First-principles data

BaLaScZrO6 (R3) / DFT-HSE06 / E_form: -3.51 eV per atom
Cu4Al5Si4O18 (Pm) / r2SCAN+U+rVV10 / E_form: -2.67 eV per atom
Sn14Ti4RhBiO40 (P-1, triclinic) / r2SCANh / E_form: -2.04 eV per atom
PdCaC3 (P6/mmm, hexagonal) / DFT-r2SCAN / E_form: -0.26 eV per atom